According to rev-vdW-DF2, the reaction CoCl2* + Si* → CoCl* + SiCl* on Co/Si-terminated CoSi2(110) (remark: the saddle is only one stage's, and another may be higher; DFT didn't follow the whole path) has a Co-Cl distance in the transition state (breaking bond) of 2.17 Å, a Cl-Si distance in the transition state (forming bond) of 2.92 Å, a magnitude of the transition state's imaginary frequency (rigid slab) of 46 cm-1, a net Bader charge on the adsorbate in the transition state of -0.48 e and a zero-point correction to the forward barrier of -0.01 eV.